the study of a defect (r2SCAN, against HSE06's band edges) predicts that O vacancy in Ca2ZrO4 (space group Pbam) has an E_f(V_O) at EF = E_VBM + Eg/2 in the O-poor limit of -0.64 eV.